Calculated properties

MS1 predicts that InAl3SbAs3 [P1, triclinic] has a calculated energy gap of 1.27 eV. As measured, unstrained TaSi2 (P6222) has a band gap of 0 eV (a metal, no gap). mTASK gives C40 TaSi2 [P6422] (+1% uniaxial strain along [11-20]) a calculated energy gap of 0.00 eV. M06-SX gives CaWO4 [R-3m, rhombohedral] (cell parameters taken from CaUO4) a calculated energy gap of 2.87 eV. PBEsol gives AlGaTeSSe [Pc, monoclinic] a calculated energy gap of 1.82 eV.